Calculated properties

tetragonal Hg₂GeSe₄ in P4̄2m, tetragonal by r2SCAN+rVV10 -> crystallographic density D_x 6.83 g/cm^3, energy relative to the most stable decomposition products 29 meV/atom, cohesive energy of the solid 2.58 eV atom⁻¹ [experimental value: Hg2GeSe4 (low-temperature tetragonal, I-4): density = 7.241 g/cm³ (150 K, calculated from lattice parameters, X-ray)]
tetragonal Re₄IrAl₂ in I4/mmm, tetragonal by r²SCAN -> volume per atom 14.1 A^3/atom
orthorhombic vanadium(II) oxide (VO) in Pmmn, orthorhombic, temperature: 300, mass of: O, mass: 4.0 by Boltzmann equation in r2SCAN+U, with O's mass set to 4 (remark: without scattering by spins) -> b-axis lattice thermal conductivity κ_l at T = 300 K from Boltzmann transport theory in r2SCAN+U, with one element assigned a different mass 121.36 W/(m K), c-axis lattice thermal conductivity at 300 K from the Boltzmann transport equation in r2SCAN+U with the atomic mass of one element modified 92.04 W/(m K)
BiSbSe3S in Cm, temperature: 600, bands: hse06, doping: 19 by Boltzmann transport with scattering in proportion to the density of states (r2SCAN's bands fitted to HSE06's, with spin-orbit coupling) -> Seebeck coefficient at 600 K and an electron concentration of 10¹⁹ cm⁻³ (scattering rate proportional to the DOS) -330 μV/K, Seebeck coefficient at 600 K and a hole concentration of 10¹⁹ cm⁻³ (scattering rate proportional to the DOS) 275 μV/K
tetragonal LaYO₂Te in I4mm, tetragonal by r²SCAN -> magnetic moment per atom 0.00 μB per atom
hexagonal WOs₃ in P6₃/mmc, hexagonal by r²SCAN -> magnetic moment per atom 0.00 μB per atom
AlSi4C4N in Pmn21, no spin by r2SCAN+rVV10 -> crystallographic density D_x 3.24 g/cm^3, cohesive energy of the solid 6.43 eV atom⁻¹
BaTa4O8 in P-6m2 by r²SCAN (remark: the magnetic order is undecided) -> magnetic moment per atom 0.05 μB per atom
TlAgZn2As2Se6 in I222, (011) surface by r²SCAN -> ionization potential (IP) 5.43 eV
tetragonal BaLa₂Se₂F₄ in I4/mmm, tetragonal by Meep, on r2SCAN with the gap of HSE06 -> 193 nm extinction ratio as a wire-grid polarizer 30.1 dB, optical transmission through the wire-grid polarizer (WGP) at 193 nm 27 %
tetragonal Li₅CoN₄ in P4/m, tetragonal by r²SCAN -> magnetic moment per atom 0.00 μB per atom
tetragonal La₈YCd in P4/m, tetragonal by r²SCAN -> maximum local magnetic moment 0.34 μB, μ_0M_s 0.00 T, magnitude of the spin polarisation P at the Fermi energy 0.00 %, energy by which FM order is favored over the best competing order -19.3 meV per magnetic atom